crystal; system; functional; remark; Bader charge of Zr (ground state) [e]; Bader charge of Zr (with the core hole, counting its charge) [e]
hydroxylated monoclinic ZrO2(-111), with 4.5 bridging OH per nm²; "surface Zr atom (bonded to 6 O; 1.8 Å below the adsorbate-free surface's top heavy atom) beside intact adsorbed GaEt3, coverage 0.75 per nm²"; r2SCAN on r2SCAN+rVV10 geometries; a bond of the surface opens; 2.61; 2.63